Computed values

low-density non-crystalline InGaZnO4 (mass density 5.24 g/cm³), O atom (bonded to 2 In and 1 Ga at 1.84 to 2.14 Å), pristine, quenched model 1 by r²SCAN with semicore states (remark: such values missed their lab check; a learned potential made the glass; the sign means little, as η is near 1) => NQCC C_Q for ¹⁷O 4.52 MHz